DFT results

a-SiO2 on a-InGaZnO4, Ga atom (bonded to 3 O at 1.79 to 1.85 Å and 1 F at 1.90 Å; bonded to the added F; 2.7 Å into the amorphous InGaZnO4 from the interface) at an O vacancy with added F (charge +1; 1.3 Å into the amorphous InGaZnO4 from the interface) in a stack by r2SCAN ΔSCF on HSE06 geometries (remark: atoms' shifts narrowly missed their lab check; one small model of the interface; includes a wider rearrangement of the stack) -> core-level Ga 2p binding-energy shift (relative to the same atom without the defect) 0.73 eV
gaseous InMe(NMe2)2⁺, doublet, cation of: bis(dimethylamido)(methyl)indium by ωB97X-D3(BJ) -> Hirshfeld charge on the In atom 0.72 e, Hirshfeld charge on the methyl ligand -0.04 e, least positive Hirshfeld charge on one dimethylamido ligand -0.07 e, most positive Hirshfeld charge on one dimethylamido ligand 0.38 e, Hirshfeld spin population on the In atom 0.01, Hirshfeld spin population on the methyl ligand 0.00
amorphous oxide of In and Ga in the atomic ratio 1:2, Ga atom (with a share of the trapped electrons; neighbours O at 1.90, 1.92 and 1.94 Å; nearest metal Ga at 2.42 Å; 1.83 Å from the defect) at an O vacancy (charge 0; the missing O was bonded to 4 Ga; nearest metals Ga at 1.8 Å, Ga at 2.1 Å, Ga at 2.3 Å, Ga at 2.3 Å and Ga at 3.2 Å) by DFT (r2SCAN) (remark: a learned potential made the glass) -> gain of s electrons in the atom's sphere (relative to the same atom without the defect) 0.17
amorphous Al2O3 with 7.2 OH per nm², C atom (in C2H6ClSi; bonded to 3 H and Si; one of 2 alike) of reacted SiMe2Cl2 (split into C2H6ClSi (on O) and Cl (with no bond to the surface)), coverage 0.90 per nm² by HSE06 ΔSCF on r2SCAN+rVV10 geometries (remark: its lab check passed, but had no case like this; one small patch, and a learned potential made the glass; the surface is metastable, as it has a lower form; other products may be lower) -> core-level C 1s binding energy (from the vacuum level of the adsorbate-free surface, calibrated to one measured line) 289.20 eV
neutral complex [Pb(SO4)(H2O)3] in water, distorted seesaw, singlet, ligand bound by 1 sulfuryl O; ligand, in any protonation state: sulfate by ωB97M-V/SMD//B3LYP-D4 with no outer waters -> Wiberg bond order from Pb to the ligand's sulfuryl O 0.36, lowest Wiberg bond order from Pb to water 0.21, highest Wiberg bond order from Pb to water 0.28
an isolated pair of neutral Ba atoms, lowest electronic state found, relative to the separate atoms by scalar-relativistic CCSD(T) (remark: not checked against measurements; less sure, as one determinant describes the pair poorly) -> interaction energy (1.2 Å apart) 183.9 eV, interaction energy (3 Å apart) 1.182 eV, interaction energy (3.25 Å apart) 0.919 eV
La-doped wurtzite Al0.75Sc0.25N with La on 8.33% of cation sites, cell and ions relaxed to zero stress, single Al32Sc12La4N48 SQS cell by r2SCAN+rVV10 -> mean Bader charge of Al 2.49 e, mean Bader charge of La 1.79 e, mean Bader charge of Sc 1.88 e, mean Bader charge of N -2.28 e
a shorted capacitor of tetragonal (P4mm) KNbO3 (001) between IrO2-ended SrIrO3(001) electrodes, 17 cation planes thick, ending in KO, cubic perovskite SrIrO3 strained to fit the film, abrupt single-domain model by TASK on r2SCAN+rVV10 geometries (remark: not checked against measurements; sensitive to spin) -> out-of-plane electric field in the film (negative if it opposes the polarization) -3.1 MV/cm
B-doped 4H-SiC (P6₃mc, 3.0×10²¹ cm⁻³, 6.25% of Si sites substituted), periodic neutral impurity centers of 3m symmetry, hexagonal site with a first shell of 4 C, pristine r2SCAN lattice vectors, non-SOC calculation by HSE06 on r2SCAN geometries (remark: not checked against measurements) -> calculated band gap of the undoped host 3.137 eV
4H-silicon carbide, Re-on-Si substitution, 2b site, CN = 4 (C), d_avg = 1.89 Å by r2SCAN with HSE06 band edges (remark: spin-orbit coupling matters here, and is left out; less sure for a partly filled d or f shell; the host's gap may be too narrow) -> transition level above valence band (+2/+1) 0.39 eV, transition level below conduction band (+2/+1) 2.75 eV, transition level above valence band (+1/0) 2.08 eV, transition level below conduction band (+1/0) 1.06 eV, transition level above valence band (0/-1) 2.67 eV, transition level below conduction band (0/-1) 0.47 eV
bare Ru(0001), reaction RuCp2 → C10H9Ru* + H* (by C-H scission; RuCp2 = bis(cyclopentadienyl)ruthenium) at a full inhibitor layer of 3-hexyne (bound by hexyne → C6H9* + ½ H2; 3.2 per nm²), 1.57 nm² cell, gas at 10 Pa by transition-state theory on rev-vdW-DF2//r2SCAN+rVV10 (remark: not checked against measurements; a higher saddle may lie on the way; the inhibitors move aside, over an unknown barrier; with estimated vibrations) -> Arrhenius activation energy of the reaction from the adsorbed state (250 °C) 2.86 eV, log10 of the rate constant of the reaction from the adsorbed state in s⁻¹ (250 °C) -15.5, log10 of the reverse rate constant in s⁻¹ (250 °C) 6.0, log10 of the reaction probability per collision (250 °C) -27.4
aqueous reaction between the OH⁻ anion and Si(OH)F2-F that breaks the Si–F bond, extra explicit waters: 3, etchant: 1 M, mechanism: associative by DLPNO-CCSD(T)/CBS//B3LYP-D4 plus ωB97M-V/SMD solvation (remark: this method missed its lab check; the change with temperature is unreliable) -> log10 of the Eyring rate per bond in s⁻¹ (80 °C, 1 mol/L of etchant) 3.8
VN(110)/wz-AlN(0001)/VN(110) stack in short circuit, 8 cation planes thick, rock-salt VN strained to fit the film, abrupt single-domain model, at the interface that the polarization points toward by r2SCAN+rVV10 (remark: not checked against measurements; the electrode is strained by up to 7.3%; an electrode reconstructed) -> areal density of contacts from the film's Al to the electrode's N 7.2 per nm², shortest length of contacts from the film's Al to the electrode's N 1.93 Å, mean length of contacts from the film's Al to the electrode's N 2.00 Å, areal density of contacts from the film's Al to the electrode's V 14.4 per nm², shortest length of contacts from the film's Al to the electrode's V 2.60 Å, mean length of contacts from the film's Al to the electrode's V 2.80 Å
a-SiO2, reaction Si-O + NH3 → Si-NH2 + H-O of one molecule with one Si-O bond, single typical site: bond length 1.61 Å, Si under attack with 4 O neighbors, departing O with 2 Si neighbors and a bond angle of 158° by r2SCAN+rVV10 (remark: this method missed its lab check on reaction energies; a learned potential made the glass) -> free energy of reaction (each gas at 1 bar, 25 °C) 1.51 eV, free energy of reaction (each gas at 1 bar, 400 °C) 2.12 eV, free energy of reaction (each gas at 1 bar, 900 °C) 2.88 eV
an 8-layer stack of BN in Ab Bc Ca Ab Bc Ca Ab Bc stacking, sites lettered from the bottom, anions in capitals by rev-vdW-DF2 (remark: not checked against measurements) -> lattice constant (fixed at the lone layer's) 2.509 Å, interlayer binding energy (per interface) 21.53 meV/Å², electrostatic potential step (vacuum above minus below) 984.8 mV, out-of-plane 2D polarization (positive upward) 8.720 pC/m
amorphous InGaZnO_x (In/Ga/Zn molar ratio 5/1/6), Zn atom (bonded to 5 O at 2.01 to 2.17 Å), defect-free, melt-quenched sample 4 by r2SCAN with semicore states (remark: such values missed their lab check; a learned potential made the glass) -> quadrupole coupling C_Q of ⁶⁷Zn 18.6 MHz
an isolated pair of neutral V and Rb atoms, lowest electronic state found, spin-unrestricted by scalar-relativistic MP2 (remark: unlike r2SCAN's) -> net number of unpaired spins (1 Å apart) 2
the aqueous cleavage of the Zn-O bond of Zn(OH)(H2O)2-OZn(OH)(H2O)2 (a cluster model of an oxide of In, Ga, Zn or Sn, such as IGZO or ITO) by NH3, 3 further explicit waters, etchant at 1 mol/L, a path on which the metal first binds the new group by LC-ωPBE-D3(BJ)/SMD//B3LYP-D4 (remark: this method missed its lab check; the change with temperature is unreliable; the metal has fewer neighbors than in many solids, so may react far more easily than its film; the metal may hold too few waters; ωB97M-V's barriers on metals are below measured ones; forms with a further bridge, which can be much lower, were left out) -> log10 of the Eyring rate per bond in s⁻¹ (80 °C, 1 mol/L of etchant) 7.3
amorphous InGaZnO_x (In/Ga/Zn molar ratio 1/3/2), Ga atom (with a share of the trapped electrons; neighbours O at 1.84, 1.89 and 1.91 Å; nearest metal In at 2.70 Å; 1.37 Å from the defect) at an O vacancy holding one H (charge -1; as H on metal; the missing O was bonded to 3 Ga; nearest metals Ga at 1.4 Å, In at 2.1 Å, Zn at 2.4 Å, Ga at 3.3 Å and Ga at 3.4 Å) by DFT (r2SCAN) (remark: not checked against measurements; a learned potential made the glass; metals trap two of the electrons, and in HSE06 such forms are almost never as stable as charge +1; without the cell's charged background, about 0.2 eV higher per unit of positive charge; with the core hole its sign may differ) -> initial-state Ga 1s binding-energy shift (relative to its element's mean in the defect-free film) -0.10 eV, initial-state Ga 1s binding-energy shift (relative to the same atom without the defect) -0.04 eV
the Σ83 (119)[1-10] symmetric tilt grain boundary in rock-salt ZrN by DFT (PBEsol) (remark: not checked against measurements; the cut leaves faces that lie above the crystal's plain ones) -> work of separation 1.63 J/m²
gaseous Mo(PF3)3, name: tris(trifluorophosphine)molybdenum by ωB97X-D3(BJ) -> zero-point energy 0.902 eV
benzaldehyde adsorbed on Si(100)-(2×1), with one H on each dimer atom, intact molecule, surface coverage 0.85 nm^-2 by rev-vdW-DF2//r2SCAN+rVV10 (remark: not checked against measurements; at best metastable, as a reacted form is lower in r2SCAN+rVV10) -> adsorption energy (negative if bound) -0.39 eV
anatase titania, Cl in an interstitial position, lowest-energy structure on the migration pathway by DFT (r2SCAN) (remark: a rival form or path lies close; not checked against measurements) -> relaxation volume (charge -1, Fermi level at the valence band top) 17.0 Å³, relaxation volume (charge -1, Fermi level at the conduction band bottom) 17.6 Å³
OH_ads → H_ads + O_ads on NiSi2(111), Si-terminated by harmonic transition-state theory on optB88-vdW//rev-vdW-DF2 (remark: the same calculation in rev-vdW-DF2 missed its lab check on barriers) -> log10 of the forward rate constant in s⁻¹ (200 °C) -1.9, log10 of the forward rate constant in s⁻¹ (300 °C) 0.6, log10 of the forward rate constant in s⁻¹ (400 °C) 2.4, log10 of the backward rate constant in s⁻¹ (300 °C, per site at unit coverages) 6.1
OH-covered Cu2O(100) (5.6 bridging OH per nm²), a model for native Cu oxide, reaction WF6 → WF5* + F* (with one of the surface's OH pulled off it and onto the W in the product's settled form, so that the unit has no bond to the surface), 1.43 nm² of surface per supercell by HSE06-D3(BJ)//r2SCAN+rVV10 (remark: r2SCAN+rVV10 missed its lab check on barriers; a lower path may exist) -> activation barrier (from the adsorbed state) 1.12 eV, transition-state energy (relative to the separated reactants) 0.44 eV
the first transition state in the aqueous cleavage of the Si-N bond of Si(NH2)2(OH)-NHSiH3 (a cluster model of silicon nitride) by water (helped by H2PO4⁻), 3 further explicit waters, etchant at 1 mol/L, associative path; at this point: Si-O forms by B3LYP-D4/C-PCM -> Si-N distance (bond to the leaving group) 1.696 Å, magnitude of the imaginary frequency 36 cm-1, Si-O distance (forming bond) 3.294 Å, angle between the forming bond and the bond to the leaving group 76 degrees
gas-phase reaction Al(CH3CH(CH3)O)(CH3)2 + Si(OH)(OSiH3)3 → Al(OSi(OSiH3)3)(CH3CH(CH3)O)(CH3) + CH4, second reactant: a molecular model of a lone silanol; surface modeled: silica by r2SCAN-D4//ωB97X-D3(BJ) (remark: not checked against measurements; the new group bends back onto the metal, which a surface may not allow) -> reaction enthalpy at 298 K -185.5 kJ/mol
gaseous NbO(OH)2, name: dihydroxooxoniobium by PBE0-D3(BJ)//ωB97X-D3(BJ) (remark: not checked against measurements) -> vertical ionization energy 7.99 eV, adiabatic ionization energy 7.62 eV, vertical electron affinity 0.68 eV, adiabatic electron affinity 0.83 eV, anion vertical detachment energy 0.92 eV
tellurium–cesium neutral-atom pair in isolation, lowest-energy state found, μ > 0 for Cs(δ+) polarity by scalar-relativistic r2SCAN -> dipole moment (1.4 Å apart) 2.65 D, dipole moment (1.5 Å apart) 0.66 D, dipole moment (1.6 Å apart) 0.88 D, dipole moment (1.8 Å apart) 1.04 D, dipole moment (2 Å apart) 2.43 D, dipole moment (2.2 Å apart) 4.74 D
clean (110) surface of RuO2 by r2SCAN on r2SCAN+rVV10 geometries -> work function 5.72 eV
ligand dissociation step on Ir(111) (BHOC(CF3)(CHC(CF3)(O))* → hfac* + BH*), hfac: hexafluoroacetylacetonate by harmonic transition-state theory on rev-vdW-DF2 (remark: this method missed its lab check on barriers) -> log10 of the forward rate constant in s⁻¹ (200 °C) 3.9, log10 of the forward rate constant in s⁻¹ (300 °C) 5.4, log10 of the forward rate constant in s⁻¹ (400 °C) 6.5, log10 of the backward rate constant in s⁻¹ (300 °C, per site at unit coverages) 5.9
the fcc Cu(111) / D513 Pd2Al3(11-20) junction, listed from the bottom up, matched at 20:3 surface cells, strained by up to 1.1%, each crystal's close-packed rows turned from the last one's by 13° by DFT (PBEsol) (remark: the same calculation in r2SCAN missed its lab check; an idealized interface) -> work of adhesion (between the lower Cu and the upper Pd2Al3) 2.62 J/m²